Simulation summary

We ran PBEsol on rescaled r²SCAN geometries on Cl bound to the W vacancy in tungsten disilicide in I4/mmm, #139 (vacancy creation plus Cl insertion beside 5 Si, HCl dissociating to supply Cl and give off H2, removed W at the pure element's chemical potential) (remark: not checked against measurements; vacancy energies converge slowly with the cell's size in this crystal) and found that its solution energy (without zero-point energy) is 6.43 eV and its solution energy (with zero-point energy from r2SCAN) is 6.44 eV.

When a Cd dopant on a C site in hafnium carbide in Fm-3m, #225 is calculated with optB86b-vdW on r²SCAN geometries (remark: not checked against measurements), the solution energy (against bulk Cd and diamond) is 5.86 eV.

We ran r2SCAN on F bound to the Zr vacancy in zirconium carbide in Fm-3m, #225 (F in V_Zr (5 Zr, 2 C nearby), displaced host C, solution energy with vacancy formation, μ_F from F2(g), μ_Zr = elemental Zr) (remark: not checked against measurements) and found that its solution energy (without zero-point energy) is 2.59 eV and its solution energy (with zero-point energy) is 2.61 eV.

When one Ar atom in Y2O3 glass (most favorable site in one cell, center to nearest glass atom 1.04 Å before insertion, shortest contact after insertion 2.84 Å for Ar–O) is calculated with rev-vdW-DF2 on r²SCAN+rVV10 geometries (remark: not checked against measurements; a learned potential made the glass; bonds of the glass change), the solution energy (from the free gas, negative if bound) is 0.63 eV.

We ran PBEsol on r²SCAN geometries on a Ga dopant on a Ta site in Ta4N5 in I4/m, #87 (chemical-potential range limited by precipitation of the pure elements or by vacancies forming spontaneously, without other compounds as competing phases) (remark: not checked against measurements) and found that its solution energy (Ta-rich, Ga from bulk Ga) is 3.35 eV and its solution energy (N-rich, Ga from bulk Ga) is 0.52 eV.

We ran PBEsol on rescaled r²SCAN geometries on interstitial Cl in V in Im-3m (most stable site, Cl next to 6 V, Cl taken from Cl2 gas) (remark: not checked against measurements; run without spin, though r2SCAN would give the crystal moments) and found that its solution energy (without zero-point energy) is 0.71 eV and its solution energy (with zero-point energy from r2SCAN) is 0.76 eV.

When Zr on Ir's site in IrSi in Pnma (rich limits set by the pure elements or spontaneous vacancies, ignoring other compounds) is calculated with RPBE on r²SCAN geometries (remark: not checked against measurements; may not be converged with the cell's size), the solution energy (Ir-rich, Zr from bulk Zr) is 0.41 eV and the solution energy (Si-rich, Zr from bulk Zr) is -0.92 eV.

When Br trapped at a vacancy of Zr in ZrN in Fm-3m (Br next to 6 N and 4 Zr, including the vacancy's formation, Br taken from HBr with release of H2, removed Zr referred to the pure element) is calculated with PBEsol on rescaled r²SCAN geometries (remark: not checked against measurements), the solution energy (without zero-point energy) is 7.98 eV and the solution energy (with zero-point energy from r2SCAN) is 7.99 eV.

When Ca on Ni's site in Ni2Si in Pnma (the lowest of the inequivalent sites, rich limits set by the pure elements or spontaneous vacancies, ignoring other compounds) is calculated with RPBE on r²SCAN geometries (remark: not checked against measurements), the solution energy (Ni-rich, Ca from bulk Ca) is 2.49 eV and the solution energy (Si-rich, Ca from bulk Ca) is 1.72 eV.

We ran r²SCAN+rVV10 on r²SCAN geometries on an extra Fe atom in amorphous HfO2 (charge -1, Fermi level at mid-gap, mean over cells' lowest sites) (remark: not checked against measurements; a learned potential made the glass; charge or spin leaves the guest in some cells; the glass settled further in some cells) and found that its solution energy (against bulk Fe) is 3.85 eV and its solution energy (against a free Fe atom) is -1.03 eV.

We ran r²SCAN on r²SCAN+rVV10 geometries on one H2 molecule in Y2Si2O7 glass (most favorable site in one cell, center to nearest glass atom 2.57 Å before insertion, shortest contact after insertion 2.24 Å for H–O) (remark: not checked against measurements; a learned potential made the glass) and found that its solution energy (from the free gas, negative if bound) is 0.03 eV.

When a vanadium dopant on an Os site in OsAl in Pm-3m, #221 (chemical-potential range limited by precipitation of the pure elements or by vacancies forming spontaneously, without other compounds as competing phases) is calculated with PBEsol on r²SCAN geometries (remark: not checked against measurements), the solution energy (Os-rich, V from bulk V) is 0.42 eV and the solution energy (Al-rich, V from bulk V) is -0.29 eV.

We ran PBEsol on rescaled r²SCAN geometries on S bound to the Ru vacancy in Ru2Al3 in I4/mmm, #139 (S coordinated by 4 Ru and 5 Al, one Al displaced from its site onto the Ru sublattice, vacancy formation energy included, S from H2S with H2 as by-product, removed Ru referenced to elemental Ru) (remark: not checked against measurements) and found that its solution energy (without zero-point energy) is 1.21 eV and its solution energy (with zero-point energy from r2SCAN) is 1.14 eV.

When a Bi dopant on a Si site in trimolybdenum silicide in Pm-3n, #223 is calculated with optB86b-vdW on r²SCAN geometries (remark: not checked against measurements), the solution energy (against bulk Bi and bulk Si) is 3.63 eV.

When a K dopant on a Si site in nickel disilicide in Fm-3m, #225 (chemical-potential range limited by precipitation of the pure elements or by vacancies forming spontaneously, without other compounds as competing phases) is calculated with optB86b-vdW on r²SCAN geometries (remark: not checked against measurements), the solution energy (Ni-rich, K from bulk K) is 3.45 eV and the solution energy (Si-rich, K from bulk K) is 3.94 eV.

We ran r2SCAN on the Br interstitial in tantalum nitride in P-6m2, #187 (lowest-energy site, kick-out configuration with Br on the N site, Br coordinated by 6 N and 6 Ta, host N displaced from lattice sites, Br from HBr releasing H2) (remark: not checked against measurements; the small cell strains the interstitial, raising its energy) and found that its solution energy (without zero-point energy) is 12.33 eV and its solution energy (with zero-point energy) is 12.36 eV.

When molybdenum interstitial in amorphous La2Si2O7 (charge state q = 0, lowest-energy site per supercell, averaged over supercells) is calculated with PBEsol on r²SCAN geometries (remark: not checked against measurements; a learned potential made the glass), the solution energy (against bulk Mo) is 4.51 eV and the solution energy (against a free Mo atom) is -2.60 eV.

When Cl bound to the Si vacancy in trinickel silicide in Pm-3m, #221 (vacancy creation plus Cl insertion beside 12 Ni, HCl dissociating to supply Cl and give off H2, removed Si at the pure element's chemical potential) is calculated with RPBE on rescaled r²SCAN geometries (remark: not checked against measurements), the solution energy (without zero-point energy) is 5.47 eV and the solution energy (with zero-point energy from r2SCAN) is 5.45 eV.

We ran r2SCAN on a Cd dopant on a Si site in molybdenum disilicide in I4/mmm, #139 (chemical-potential range limited by precipitation of the pure elements or by vacancies forming spontaneously, without other compounds as competing phases) (remark: not checked against measurements; may not be converged with the cell's size) and found that its solution energy (Mo-rich, Cd from bulk Cd) is 2.01 eV and its solution energy (Si-rich, Cd from bulk Cd) is 2.71 eV.

When the Zn interstitial in Ta5N6 in P63/mcm, #193 is calculated with r2SCAN (remark: not checked against measurements; the ideal crystal is unstable in this method), the solution energy (against bulk Zn) is 2.44 eV.

We ran optB86b-vdW on r²SCAN geometries on Nb on Ru's site in RuTi in Pm-3m (rich limits set by the pure elements or spontaneous vacancies, ignoring other compounds) (remark: not checked against measurements) and found that its solution energy (Ru-rich, Nb from bulk Nb) is 1.46 eV and its solution energy (Ti-rich, Nb from bulk Nb) is -0.07 eV.

When an extra Sn atom in amorphous Ir45Ta55 (relaxed from the largest voids, mean over sites) is calculated with r2SCAN (remark: not checked against measurements; a learned potential made the glass), the solution energy (against bulk Sn) is 0.84 eV.

We ran RPBE on r²SCAN geometries on the Cr interstitial in TiAlN2 in I41/amd, #141 (chemically ordered alloy) (remark: not checked against measurements) and found that its solution energy (against bulk Cr) is 7.82 eV.

We ran DD-PBE0 on r²SCAN geometries on manganese interstitial in amorphous HfO2 (total charge +1, E_F halfway between the band edges, sample mean over cells with the metal at each cell's lowest-energy site) (remark: not checked against measurements; a learned potential made the glass; an electronic state is unsure; the glass settled further in some cells; charge or spin leaves the guest in some cells) and found that its solution energy (against a free Mn atom) is -2.60 eV.